DFT results

PBEsol predicts that the band of the rock of SiH2 bonded to two Si (one mode per cell) at the reacting site before the step Cl* + H* → HCl(g) (with one atom from each of two neighbouring top atoms that aren't dimerised (SiH-Cl and SiH-H); each site atom also has an outer H) on H/Si(001)-(2×1) (fully covered apart from the reacting sites) (2.4 nm² cell) (remark: not checked against measurements; less sure, as it couples to atoms that were held) has an infrared band strength per cell for out-of-plane polarisation of 0.0 km/mol.
PBEsol predicts that the band of the Si-O stretch of OH bonded to Si (mixed with the motion of the slab's own bonds; one mode per cell) at the reacting site after the step O-Hf(C5H5)(NMe2)2* → O-HfH(C5H5)(NMe2)* + MeN=CH2 (earlier: HfCp(NMe2)3 binds at O-H and loses NMe2 as HNMe2) on OH-terminated α-cristobalite SiO2(101) with 4.9 single Si-OH groups per nm² (1.6 nm² cell) (remark: not checked against measurements; the product may have lower forms; rough, from few k-points) has an IR intensity per cell summed over both in-plane directions of 32 km/mol.